## TiRu2NiAl2 (space group P4mm), Mo substituting for Ti, 1 in 4
r2SCAN results
density of states within about 0.4 eV of the Fermi level: 0.514 states/eV per atom

## GaPt2Sc2 (space group No. 71), (1 0 0) facet, 4.2 Å thick film
r2SCAN results
calculated band gap: 0.0 eV

## ZrCuNaTe3 (space group No. 62), (1 0 0) facet, 14.7 Å thick film
HSE06 results
ionization energy: 3.9 eV

## Heusler AlCo2Nb
PBEsol+DMFT results
largest lasting moment of a d shell in the paramagnet: 0.547 μB
largest instantaneous moment of a d shell: 1.706 μB